Calculated properties

Formula  Case  Functional  Bader charge of V [e]  Hirshfeld moment of V [μB]  Net spin moment [μB]  Shortest V-S distance [Å]  Shortest V-W distance [Å]
V adatom on free-standing O-doped 1H-WS2 monolayer (one upper-face S replaced by O)  adsorption minimum, atom coming from beneath the sheet  r2SCAN+rVV10  0.98  3.28  5  2.31  2.87